Calculated properties

| Compound | Space group | Case | Theory | Remark | Result |
|---|---|---|---|---|---|
| tetragonal LaSnSe | P4/nmm, no. 129 | neutral selenium on the tin site, 24-atom supercell | DFT (PBEsol) | - | density of states within about 0.4 eV of the Fermi level 0.516 states/eV per atom |
| V3Ru2Ga2 | R-3m | (10-11) surface, 7.2 Å film | PET-OMAD-S (machine-learned potential) | - | surface energy 2.7 J/m2 |
| Pt3NiAl4 | P4/mmm | - | DFT (PBEsol) | - | elastic constant C33 205.6 GPa; elastic constant C44 97.89 GPa; Poisson's ratio (Hill average) 0.398 |
| trigonal Hf₃NbAl₂ | P-3m1, no. 164 | - | DFT (PBEsol) | - | volume 19 Å³/atom |
| tetragonal RuPt₂Ni₂Al₅ | P4mm, no. 99 | tin on the aluminum site (site 2 of 5), 4% Sn-doped | r2SCAN meta-GGA | - | density of states within about 0.4 eV of the Fermi level 0.355 states/eV per atom |
| In3Ga2PAs4 | Cm | (010) surface, 4.2 Å film | r²SCAN+rVV10 | - | electron affinity 3.5 eV |
| tetragonal Sc₉ZrAl₂ | P4/mmm, no. 123 | neutral zirconium on the scandium site (site 3 of 4), 24-atom cell, chemical potentials of the pure elements | DFT-LDA | doubtful: it includes the strain energy of another functional's geometry | formation energy 0.1 eV |
| orthorhombic Ca₂Ag | Pnma, no. 62 | - | PET-OMAD-S (machine-learned potential) | without LO-TO splitting | highest zone-center phonon frequency 166 cm-1 |
| trigonal RbMoTeO₆(11-20) surface | P312, no. 149 | 10.7 Å slab | HSE06 hybrid DFT | - | calculated band gap 3.8 eV |
| LaYOs4 | F-43m | Lu substituting for Y, 1 in 4 | r²SCAN+D3(BJ)-ATM+SOC | - | density of states within about 0.4 eV of the Fermi level 0.967 states/eV per atom |
| A15 Mo3Si | Pm-3n | Bi substituting for Mo, 1 in 24 | r2SCAN meta-GGA | - | lattice constant a 4.925 Å; mean distance from the doped site to its 14 nearest neighbours 2.939 Å; change in volume per atom 2.500 % |
| orthorhombic Pb₈SeS₅Te₂ | Fmm2, no. 42 | - | vdW-DF-cx | - | mean electron effective mass 0.19 m_e |
| tetragonal Ti₆RuFe(100) surface | I4/mmm, no. 139 | 4.2 Å slab | r2SCAN meta-GGA | - | mean distance to the nearest neighbour 2.463 Å; distance between the film's outermost nuclei 2.156 Å; shortest distance between two atoms 2.339 Å |
| zinc bromide | - | neutral missing zinc atom in a sheet, 36-atom supercell | HISS | - | electron affinity 5.3 eV |
| orthorhombic Sr₂Pd₂Au₂As₂BiSb | Imma, no. 74 | - | r2SCAN meta-GGA | - | mean distance from Bi to its 5 nearest neighbours 2.801 Å |
| trigonal Cs₃ClBr₂(10-10) surface | P-3m1, no. 164 | 4.3 Å slab | r2SCAN meta-GGA | - | surface energy 0.2 J/m2 |